NaCa2ScBr8 (#10) was studied in r2SCAN+rVV10, where its V_zz at the Na nucleus equals -0.52 ×10²¹ V/m², its EFG asymmetry parameter η at the Na site equals 0.78, its magnitude of C_Q(Na) equals 1.30 MHz, its highest ν_NQR(Na) equals 0.715 MHz, its V_zz at the Ca nucleus equals 0.81 ×10²¹ V/m² and its EFG asymmetry parameter η at the Ca site equals 0.54.
Y2Pd4ZnSi3 (#115) was studied in r2SCAN, where its V_zz at the Y nucleus equals 2.72 ×10²¹ V/m², its EFG asymmetry parameter η at the Y site equals 0.37, its V_zz at the Zn nucleus equals -0.61 ×10²¹ V/m², its EFG asymmetry parameter η at the Zn site equals 0.00, its magnitude of C_Q(Zn) equals 1.80 MHz and its highest ν_NQR(Zn) equals 0.539 MHz.
Within r2SCAN+rVV10, Al4Sb3As (#215) is found to have a V_zz at the Al nucleus of 0.132 ×10²¹ V/m², an EFG asymmetry parameter η at the Al site of 0.00, a magnitude of C_Q(Al) of 0.469 MHz, a highest ν_NQR(Al) of 0.141 MHz, a V_zz at the Sb nucleus of -3.36 ×10²¹ V/m² and an EFG asymmetry parameter η at the Sb site of 0.00.
Within r2SCAN+rVV10, LaTiBi3 (Pbcm) is found to have a V_zz at the La nucleus of -4.13 ×10²¹ V/m², an EFG asymmetry parameter η at the La site of 0.68, a magnitude of C_Q(La) of 20.6 MHz, a highest ν_NQR(La) of 4.20 MHz, a V_zz at the Ti nucleus of -3.31 ×10²¹ V/m² and an EFG asymmetry parameter η at the Ti site of 0.21.
Within r2SCAN, Ti2Ag (I4/mmm) is found to have a V_zz at the Ti nucleus of 0.69 ×10²¹ V/m², an EFG asymmetry parameter η at the Ti site of 0.00, a magnitude of C_Q(Ti) of 4.15 MHz, a highest ν_NQR(Ti) of 0.888 MHz, a V_zz at the Ag nucleus of -4.73 ×10²¹ V/m² and an EFG asymmetry parameter η at the Ag site of 0.00.
Within r2SCAN, Co2C (#58) is found to have a V_zz at the Co nucleus of -0.99 ×10²¹ V/m², an EFG asymmetry parameter η at the Co site of 0.48, a magnitude of C_Q(Co) of 10.0 MHz, a highest ν_NQR(Co) of 2.09 MHz, a V_zz at the C nucleus of 0.77 ×10²¹ V/m² and an EFG asymmetry parameter η at the C site of 0.79.
Mn2Al (#63) was studied in r2SCAN, where its V_zz at the Al nucleus equals -0.83 ×10²¹ V/m², its EFG asymmetry parameter η at the Al site equals 0.19, its magnitude of C_Q(Al) equals 2.95 MHz and its highest ν_NQR(Al) equals 0.878 MHz.
Mg3Ir2Cu (#65) was studied in r2SCAN, where its V_zz at the Cu nucleus equals 5.04 ×10²¹ V/m², its EFG asymmetry parameter η at the Cu site equals 0.08, its magnitude of C_Q(Cu) equals 26.8 MHz and its highest ν_NQR(Cu) equals 13.4 MHz.